4H-SiC in P63mc, interstitial Ni, 4H polytype, neutral by PBEsol (partly with r2SCAN force constants) + T-matrix (remark: not checked against measurements; from a small supercell, whose images affect the defect strongly) → phonon-scattering resonance frequency f_res 4.9 THz